Compound & Space group & Case & Method & Remark & Result \\
\hline
bromellite (BeO) & - & beryllium-site vacancy ($\mathrm{V_{Be}}$) & r²SCAN with HSE06 band edges & further charges may be stable & ZPL (e⁻ capture at q = -1) 6.17 eV; Franck–Condon relaxation energy on electron trapping by the -1 charge state 1.31 eV; mean energy of the phonons coupled to electron capture by a center of charge -1 111 meV; S (Huang–Rhys, lower bound) for e⁻ capture at q = -1 11.8; classical nonradiative multiphonon (NMP) barrier for electron capture in charge state -1 4.50 eV; E$_{em}$ (radiative e⁻ capture, initial charge -1) 4.86 eV \\
K$_6$Si$_2$O$_7$ & P2$_1$/c & potassium-site vacancy ($\mathrm{V_{K}}$), crystallographic site 4e, x/a = 0.47, y/b = 0.15, z/c = 0.09 & r²SCAN with HSE06 band edges & further charges may be stable & ZPL (e⁻ capture at q = 0) 3.68 eV; Franck–Condon relaxation energy on electron trapping by the 0 charge state 1.26 eV; mean energy of the phonons coupled to electron capture by a center of charge 0 65 meV; S (Huang–Rhys, lower bound) for e⁻ capture at q = 0 19.4; classical nonradiative multiphonon (NMP) barrier for electron capture in charge state 0 1.16 eV; E$_{em}$ (radiative e⁻ capture, initial charge 0) 2.42 eV \\
Ag$_2$CdSiTe$_4$ & I-42m & cobalt-on-cadmium substitution ($\mathrm{Co_{Cd}}$) & r²SCAN+rVV10 with HSE06 band edges & - & zero-phonon line energy E$_{ZPL}$ for capture of a hole by the defect with charge -1 0.88 eV; Franck-Condon shift d$_{FC}$ for capture of a hole by a center of charge -1 0.13 eV; ⟨ħω⟩ (h⁺ capture, initial q = -1) 22 meV; lower limit of the Huang-Rhys parameter for hole capture at q = -1 5.9; classical barrier ΔE$_b$ for non-radiative hole capture in the -1 charge state 1.13 eV; luminescence peak if a centre of charge -1 captures a hole radiatively 0.76 eV \\
delafossite AgAlO$_2$ & R-3m & carbon-on-oxygen substitution ($\mathrm{C_{O}}$) & r²SCAN with HSE06 band edges & - & ZPL (e⁻ capture at q = +1) 1.88 eV; Franck–Condon relaxation energy on electron trapping by the +1 charge state 0.24 eV; mean energy of the phonons coupled to electron capture by a center of charge +1 70 meV; S (Huang–Rhys, lower bound) for e⁻ capture at q = +1 3.4; classical nonradiative multiphonon (NMP) barrier for electron capture in charge state +1 2.82 eV; E$_{em}$ (radiative e⁻ capture, initial charge +1) 1.64 eV \\
ZrMo$_2$O$_8$ & C2/m & molybdenum on the zirconium site ($\mathrm{Mo_{Zr}}$) & HSE06 & - & zero-phonon line energy E$_{ZPL}$ for capture of a hole by the defect with charge +1 2.43 eV; Franck-Condon shift d$_{FC}$ for capture of a hole by a center of charge +1 0.80 eV; ⟨ħω⟩ (h⁺ capture, initial q = +1) 106 meV; lower limit of the Huang-Rhys parameter for hole capture at q = +1 7.6; classical barrier ΔE$_b$ for non-radiative hole capture in the +1 charge state 0.83 eV; luminescence peak if a centre of charge +1 captures a hole radiatively 1.63 eV \\
Bi$_2$WO$_6$ & Aea2 & oxygen-site vacancy ($\mathrm{V_{O}}$), 8b (0.23, 0.25, 0.71) & r²SCAN with HSE06 band edges & further charges may be stable; By its imaginary polar vibration the perfect crystal would distort at 0 K, and these numbers are for the undistorted form & zero-phonon line energy E$_{ZPL}$ for capture of a hole by the defect with charge 0 2.53 eV; Franck-Condon shift d$_{FC}$ for capture of a hole by a center of charge 0 0.96 eV; ⟨ħω⟩ (h⁺ capture, initial q = 0) 33 meV; lower limit of the Huang-Rhys parameter for hole capture at q = 0 29.2; classical barrier ΔE$_b$ for non-radiative hole capture in the 0 charge state 0.64 eV; luminescence peak if a centre of charge 0 captures a hole radiatively 1.57 eV \\
Li4P2S6 & P-3m1 & interstitial H & r²SCAN with HSE06 band edges & further charges may be stable & zero-phonon line energy E$_{ZPL}$ for capture of a hole by the defect with charge 0 1.93 eV; Franck-Condon shift d$_{FC}$ for capture of a hole by a center of charge 0 1.42 eV \\
stibnite Sb$_2$S$_3$ & Pnma & chlorine-on-sulfur substitution ($\mathrm{Cl_{S}}$), direct coordinates 0.38 0.25 0.56, Wyckoff symbol 4c & r²SCAN+rVV10 with HSE06 band edges & - & zero-phonon line energy E$_{ZPL}$ for capture of a hole by the defect with charge -1 1.09 eV; Franck-Condon shift d$_{FC}$ for capture of a hole by a center of charge -1 0.71 eV; ⟨ħω⟩ (h⁺ capture, initial q = -1) 11 meV; lower limit of the Huang-Rhys parameter for hole capture at q = -1 62.6; classical barrier ΔE$_b$ for non-radiative hole capture in the -1 charge state 0.05 eV \\